At the rev-vdW-DF2 level, ZrI3 adsorbed on Al-terminated D023-ZrAl3(110) shows a closest Zr(ads)–Al(surf) contact of 2.80 Å, a closest I(ads)–Al(surf) contact of 2.84 Å and a r_max(Zr–I), adsorbate-internal bonds of 2.96 Å.